First-principles data

* 2H-MoS$_2$, $\mathrm{Nb_{Mo}}$–$\mathrm{Cl_{S}}$, 2H polytype, at the measured lattice, charge 0, atom: Cl with 2 Mo at 2.47 Å, 1 Nb at 2.50 Å and 5 S at 3.17 to 3.19 Å, part of the defect: HSE06 ΔSCF on r2SCAN geometries (remark: such values missed their lab check, which had only other elements) Cl 2p binding energy minus that of chlorine substituting for sulfur in charge state +1 -0.52 eV
* 4H-SiC, $\mathrm{Cl_{C}}$–$\mathrm{B_{Si}}$, 4H polytype, charge +2, on the Si site with 4 C at 1.88 to 1.89 Å and the C site with 4 Si at 1.88 to 1.90 Å, atom: Cl with 3 Si at 2.24 to 2.25 Å and 1 B at 2.37 Å, part of the defect: HSE06 ΔSCF on r2SCAN geometries (remark: such values missed their lab check, which had only other elements) Cl 2p binding energy minus that of chlorine substituting for carbon in charge state +3 -0.70 eV
* zinc blende ZnSe, $\mathrm{Li_{Zn}}$–$\mathrm{Cl_{Se}}$, charge 0, atom: Cl with 1 Li at 2.46 Å and 3 Zn at 2.57 to 2.58 Å, part of the defect: HSE06 ΔSCF on r2SCAN geometries (remark: such values missed their lab check, which had only other elements) Cl 2p binding energy minus that of chlorine substituting for selenium in charge state +1 -0.28 eV